Calculated properties

With DFT-PBE, we obtain for a neutral vacancy on the Ge sublattice (site 1 of 8) in ordered Si$_{0.5}$Ge$_{0.5}$ (Pm) (32-atom cell, Si-rich) (remark: doubtful) a defect formation enthalpy ΔH$_f$ of 2.57 eV. With DFT (LDA), we obtain for a neutral Ge-on-Si antisite (site 4 of 4) in Ge$_2$Si (P3m1) (48-atom cell, Ge-rich) (remark: doubtful: it includes the strain energy of another functional's geometry) a defect formation enthalpy ΔH$_f$ of 0.09 eV. Calculations on a neutral vacancy on the Li sublattice in ferroelectric LiTaO$_3$ (R3c) (40-atom cell, from the pure elements) with SevenNet-0+D3(BJ) (machine-learned potential) yield a defect formation enthalpy ΔH$_f$ of 4.65 eV. Calculations on a neutral O vacancy (next to 3 Ru) in TiRu3O8 (R-3) (24-atom cell, from the pure elements) with MACE-MPA-0 (machine-learned potential) yield a defect formation enthalpy ΔH$_f$ of 3.00 eV. Calculations on a neutral vacancy on the Te sublattice in ordered GeS$_{0.5}$Te$_{0.5}$ (Cm) (36-atom cell, from the pure elements) with RPBE (remark: doubtful: it includes the strain energy of another functional's geometry) yield a defect formation enthalpy ΔH$_f$ of 1.73 eV. Calculations on a neutral Co-on-Si antisite (next to 4 Ni) in CoNi$_2$Si$_6$ (P-3m1) (36-atom cell, from the pure elements) with DFT-PBE (remark: doubtful) yield a defect formation enthalpy ΔH$_f$ of 0.52 eV. With DFT (LDA), we obtain for a neutral As vacancy in LiBeAs (P4/nmm) (48-atom cell, from the pure elements) (remark: doubtful: it includes the strain energy of another functional's geometry) a defect formation enthalpy ΔH$_f$ of 3.89 eV. With DFT (LDA), we obtain for a neutral vacancy on the Se sublattice (site 3 of 6) in WZr$_3$S$_2$Se$_6$ (P3m1) (36-atom cell, from the pure elements) (remark: doubtful: it includes the strain energy of another functional's geometry) a defect formation enthalpy ΔH$_f$ of 2.46 eV. With DFT-r2SCAN, we obtain for a neutral vacancy on the Sn sublattice (next to 6 S) in TiSn$_3$S$_7$Se (Cm) (24-atom cell, from the pure elements) a defect formation enthalpy ΔH$_f$ of 2.31 eV. With PET-OMat-S (machine-learned potential), we obtain for a neutral vacancy on the Se sublattice in ordered CuGa$_{0.5}$Al$_{0.5}$Se$_2$ (I-4) (32-atom cell, from the pure elements) a defect formation enthalpy ΔH$_f$ of 2.62 eV. Calculations on a neutral Te vacancy (site 2 of 3) in a sheet of Hf3SSe2Te3 (27-atom cell, from the pure elements) with DFT-PBE yield a defect formation enthalpy ΔH$_f$ of 2.35 eV. Calculations on a neutral interstitial Li atom in ZrO$_2$ (P4$_2$/nmc) (24-atom cell, O-rich) with DFT (LDA) yield a defect formation enthalpy ΔH$_f$ of 1.55 eV.